## Pd2InCu3 (space group P4/mmm)
r2SCAN+SOC results
volume: 14.2 Å³ per atom

## BaTiP2 (space group R-3m)
DFT-LDA results
energy of formation: -0.99 eV per atom